First-principles data

## Rb2MoWCl12 (space group R-3m, No. 166), +3% (0001) biaxial strain
GGA-PBEsol results
remark: doubtful: the average over energy may be far from the value at the Fermi level itself, and can even change the other way
density of states within about 0.4 eV of the Fermi level: 0.555 states/eV per atom

## Co6NiTa2V2 (space group P3m1, No. 156), -1.5% (0001) biaxial strain
r2SCAN+rVV10 results
density of states within about 0.4 eV of the Fermi level: 0.802 states/eV per atom
energy relative to the unstrained cell: 8.858 meV/atom
mean in-plane stress, positive in tension: -7.839 GPa

## ordered ZrSe1.2Te0.8 (space group P-3m1, No. 164), +0.5% (0001) biaxial strain
r2SCAN+rVV10 results
density of states within about 0.4 eV of the Fermi level: 0.234 states/eV per atom
energy relative to the unstrained cell: 0.371 meV/atom
mean in-plane stress, positive in tension: 0.487 GPa

## TaNb2WS8 (space group P-6m2, No. 187)
HSE results
density of states within about 0.4 eV of the Fermi level: 0.427 states/eV per atom

## CoPtPd6Si8 (space group Pm, No. 6), same cell size and shape as CoPtNi6Si8
AM05 results
density of states within about 0.4 eV of the Fermi level: 0.209 states/eV per atom

## Fe5Co3Ni6 (space group Cm)
GGA-PBEsol results
density of states within about 0.4 eV of the Fermi level: 1.100 states/eV per atom
spin polarisation near the Fermi level: -39.09 %
largest spin moment on one atom: 2.595 μB

## Zr3TaSe8 (space group P-3m1, No. 164)
r2SCAN+rVV10 results
density of states within about 0.4 eV of the Fermi level: 0.258 states/eV per atom

## BaSrAg2PSb (space group Imm2, No. 44), same cell size and shape as BaSrAg2AsSb
optPBE-vdW results
density of states within about 0.4 eV of the Fermi level: 0.109 states/eV per atom

## Pd8Sn2Bi (space group C2/m, No. 12), ε_[100] = -0.8%, uniaxial
r²SCAN results
density of states within about 0.4 eV of the Fermi level: 0.425 states/eV per atom
energy relative to the unstrained cell: 0.302 meV/atom
uniaxial stress, positive in tension: -0.630 GPa

## Zr3S2Se2Te2 (space group P3m1, No. 156), P3m1 configuration, 16% heteroatomic pairs
rev-vdW-DF2 results
density of states within about 0.4 eV of the Fermi level: 0.578 states/eV per atom

## Ti3ZrIn2C2 (space group P-3m1, No. 164)
GGA-PBEsol results
density of states within about 0.4 eV of the Fermi level: 0.379 states/eV per atom

## Pt7Ni3 (space group C2/m, No. 12), FM spin arrangement
BEEF-vdW results
density of states within about 0.4 eV of the Fermi level: 1.433 states/eV per atom
spin polarisation near the Fermi level: -32.84 %
largest spin moment on one atom: 0.726 μB